Computed values

Si3Ge in the P-4m2 structure with 2.08% substitution of Si by Tl (7.5×10²⁰ cm⁻³), ordered alloy, periodic neutral dopants, site beside 2 Si and 2 Ge, undoped r2SCAN lattice, site symmetry mm2, no SOC by r²SCAN (remark: not checked against measurements; another form is close in energy, and other methods may prefer it) → VBM shift upon doping, with host-core alignment 0.182 eV, VBM spectral weight 86 %, Tl character at the top of the valence band 6.1 %, host-core-aligned shift of the conduction band minimum (CBM) with doping 0.047 eV, remaining spectral weight at the bottom of the conduction band 96 %, Tl character of the CBM 0.9 %